First-principles data

crystal & space group & case & method & remark & gallium-69 contact hyperfine constant [MHz] & ⁶⁹Ga anisotropic hyperfine parameter b (A∥ = a + 2b) [MHz] \\
\hline
wurtzite GaN & #186 & nearest-neighbor Sc_Ga–Nᵢ pair, charge 0, spin 1/2, about C1 symmetry, nucleus: Ga with 4 N at 1.91 to 1.95 Å, 2.54 Å from the atom with the most spin & PBEsol on HSE06 geometries & the isotropic part lacks core polarization & 191 & 19.8 \\